We ran r²SCAN on NbWB2 (space group Pmc2_1) and found that its reflectance (450 nm) is 49 %, its reflectance (550 nm) is 51 %, its reflectance (633 nm) is 53 % and its reflectance (650 nm) is 54 %.
We ran r²SCAN on Au4Zn3Ga (space group I4/mmm) and found that its reflectance (450 nm) is 71 %, its reflectance (550 nm) is 72 %, its reflectance (633 nm) is 74 % and its reflectance (650 nm) is 75 %.
When Y2ZnS (space group Cmcm) is calculated with r²SCAN, the reflectance (450 nm) is 29 %, the reflectance (550 nm) is 56 %, the reflectance (633 nm) is 64 % and the reflectance (650 nm) is 65 %.
When Sr2MgIr3Sn4 (space group P-4m2) is calculated with r²SCAN, the reflectance (450 nm) is 38 %, the reflectance (550 nm) is 54 %, the reflectance (633 nm) is 54 % and the reflectance (650 nm) is 55 %.